LiSb3O4Cl2 (space group Amm2), +3% biaxial strain in the (100) plane; r2SCAN; volume 17.4 Å³ per atom
CdRb2F2I2 (space group I4/mmm), -1% biaxial strain in the (001) plane; SOGGA; lowest optical phonon at the zone centre (negative if imaginary) 36.94 cm⁻¹; mean electronic relative permittivity 3.479; long-wavelength refractive index (mean over directions) 1.865; birefringence (extraordinary less ordinary index) 0.150
AgRh3 (space group Cmmm); r2SCAN; phonon-limited resistivity at 300 K 17.1 μΩ cm
Zn2Hg2CdSe5 (space group R3m), on the lattice of CdHg2Zn2S5; MS2; calculated band gap 0.24 eV
Sn2Pb3S2Te3 (space group Cm); r2SCAN (remark: doubtful); electron effective mass 0.16 electron masses
LiTiRhGe (space group F-43m); r2SCAN; density 7.019 g/cm³; mean distance to the nearest neighbour 2.606 Å; lattice constant a 6.018 Å; mean distance from the Ti site to its 8 nearest neighbours 2.606 Å
CdK2SiS4 (space group I-42m); BEEF-vdW; volume 25.5 Å³ per atom
ZnCuPt2 (space group P4/mmm); OFR2; volume 13.7 Å³ per atom
TiMnRhPb (space group F-43m); RPA@r²SCAN; formation energy -0.18 eV per atom
Pd4Te (space group P-421c); r²SCAN+SOC; density of states within about 0.4 eV of the Fermi level 0.449 states/eV per atom
K2NiF4-type MnRb2F4; HSE06 (remark: not the ground state); magnetic moment 0.71 μB per atom
L10 IrTa; r2SCAN; lattice constant a 2.866 Å; lattice constant c 3.854 Å; density 19.57 g/cm³; mean distance to the nearest neighbour 2.797 Å; shortest distance from Ir to another atom 2.797 Å
half-Heusler PdScSb; PBEsol; calculated smallest direct gap 1.185 eV
Al2CuIrMo2 (space group F222); PBEsol; volume 14.7 Å³ per atom
InAl4PAs4 (space group R3m), +2% biaxial strain in the (0001) plane; r2SCAN; strain normal to the (0001) plane -0.970 %
Zn3Se2Te (space group Imm2); OFR2; hole mass (harmonic mean over directions) 0.248 m_e